monoclinic Co$_{3}$In$_{2}$O$_{8}$ [C2/m], neutral indium interstitial, relative to the pure elements, supercell of 26 atoms by DFT (PBEsol) (remark: doubtful: a label or description may not fit the structure that was computed) → formation energy 1.70 eV
K2Sn2S5 [C2/c], neutral S vacancy (site 1 of 3), 36-atom cell, from the pure elements by HSE06 hybrid DFT → formation energy 2.09 eV
tetragonal HfCoIn$_{5}$ [P4/mmm], neutral missing indium atom (12-fold site), relative to the pure elements, supercell of 28 atoms by r2SCAN meta-GGA → formation energy 0.15 eV
tetragonal Zr$_{2}$Pt$_{3}$NiSi$_{4}$ [P$\bar{4}$m2], neutral missing nickel atom, relative to the pure elements, supercell of 40 atoms by MACE-MPA-0 (machine-learned potential) → formation energy 1.65 eV
Sc6BiO12 [R-3], neutral Bi interstitial, 38-atom cell, from the pure elements by r2SCAN meta-GGA (remark: doubtful) → formation energy 0.43 eV
cubic TiIrAl$_{3}$ [Pm$\bar{3}$m], neutral boron interstitial defect, relative to the pure elements, supercell of 30 atoms by DFT-LDA (remark: doubtful: it includes the strain energy of another functional's geometry) → formation energy 2.68 eV
Hf2Sn3S10 [P-3m1], neutral Hf vacancy, 45-atom cell, from the pure elements by r2SCAN+D3(BJ)-ATM → formation energy 7.89 eV
monoclinic NaAgV$_{2}$O$_{4}$F$_{4}$ [P2/c], neutral missing silver atom, relative to the pure elements, supercell of 48 atoms by N12 (remark: doubtful: it includes the strain energy of another functional's geometry) → formation energy 1.49 eV